First-principles data

According to PBEsol on HSE06 geometries, a complex of a carbon vacancy and vanadium substituting for silicon in 4H-silicon carbide (4H polytype, charge 0, spin 1/2, on the hexagonal site of C and the hexagonal site of Si, about Cs symmetry, nucleus: C with 4 Si at 1.87 to 1.89 Å, 3.46 Å from the atom with the most spin, mean of 2 alike) has an isotropic ¹³C hyperfine coupling constant of -4.13 MHz, a ¹³C anisotropic hyperfine parameter b (A∥ = a + 2b) of -0.57 MHz and a net spin within the atom's Voronoi cell of -0.005 electrons. At the DD-PBE0 on HSE06 geometries level, Ir on C's site in C (Fd-3m) (charge 0, spin 1/2, about C3v symmetry, nucleus: C with 3 C at 1.49 to 1.52 Å and 1 Ir at 1.84 Å, 1.84 Å from the atom with the most spin, mean of 3 alike) shows an isotropic ¹³C hyperfine coupling constant of -0.92 MHz, a ¹³C anisotropic hyperfine parameter b (A∥ = a + 2b) of 3.21 MHz and a net spin within the atom's Voronoi cell of 0.036 electrons.